DD-RSH-CAM predicts that vanadium incorporated on the carbon sublattice in silicon carbodiimide nitride (Si2CN4) in Aea2 has a nearest-neighbour V–N distance, charge state +2 of 1.68 Å, a V displacement from the ideal lattice site, charge state +2 of 1.28 Å, a nearest-neighbour V–N distance, charge state +1 of 1.60 Å, a V displacement from the ideal lattice site, charge state +1 of 1.12 Å, a nearest-neighbour V–N distance, charge state 0 of 1.65 Å and a V displacement from the ideal lattice site, charge state 0 of 1.10 Å.